Calculated properties

[PBEsol] Hf2Zr3AlN6 (C2): lattice parameter a = 5.478 Å, unit cell dimension b = 9.503 Å, c-axis lattice parameter = 5.465 Å, ρ = 9.185 g/cm³, average nearest-neighbor distance ⟨d_NN⟩ = 2.153 Å, average distance from Al to its 6 nearest neighbors = 2.105 Å
[PBE] Al₆P₃Sb₂As (C2, No. 5): lattice parameter a = 12.93 Å, unit cell dimension b = 5.770 Å, c-axis lattice parameter = 8.185 Å, ρ = 3.287 g/cm³, average nearest-neighbor distance ⟨d_NN⟩ = 2.463 Å, β (conventional cell) = 108.6 degrees
[PBEsol] ordered Mg₀.₂₅Cd₀.₂₅Zn₀.₅Se (Pm, No. 6): lattice parameter a = 7.090 Å, unit cell dimension b = 4.107 Å, c-axis lattice parameter = 7.164 Å, β (conventional cell) = 109.2 degrees
[PBEsol] potassium iodide KI (Immm, No. 71), Te substitutional on I, 25% Te-doped, under -2.25% (110) epitaxial strain: lattice parameter a = 4.849 Å, unit cell dimension b = 5.091 Å, c-axis lattice parameter = 6.857 Å, mean dopant–neighbour distance over the 6 closest atoms = 3.495 Å, relative change in volume per atom = 0.709 %
[PBEsol] ordered Cd₀.₅Hg₀.₅S₀.₅Te₀.₅ (P3m1, No. 156), biaxially strained by +0.8% in the ordered crystal's own (0001) plane: lattice parameter a = 4.408 Å, c-axis lattice parameter = 7.132 Å
[PBE] lanthanum lutetium oxide LaLuO₃, (112̄0) surface slab, approximately 8 Å thick, indexed in the unit cell of the ordered structure: lattice parameter a = 5.996 Å, unit cell dimension b = 6.519 Å, average nearest-neighbor distance ⟨d_NN⟩ = 2.179 Å, out-of-plane distance between the outermost atoms = 6.017 Å
[r²SCAN] B₆N₅P (R3, No. 146): lattice parameter a = 4.629 Å, c-axis lattice parameter = 13.29 Å
[PBEsol] B2 CoFe (Pm-3m): lattice parameter a = 2.811 Å, ρ = 8.582 g/cm³, average nearest-neighbor distance ⟨d_NN⟩ = 2.434 Å, minimum interatomic distance = 2.434 Å [lab value: a = 2.85 Å (simple cubic), density = 8.23 g/cm³ (wairauite, calculated from X-ray cell)]